[PBEsol+D3] Cs₂SbCl₆ [No. 141], V_{Cs}⁰, 36-atom cell, from the pure elements (remark: doubtful: it includes the strain energy of another functional's geometry): E_form = 5.36 eV
[PET-MAD-S 1.6+D3(BJ) (machine-learned potential)] In2GaAlSb4 [Pm], neutral Al vacancy, 32-atom cell, from the pure elements: E_form = 2.45 eV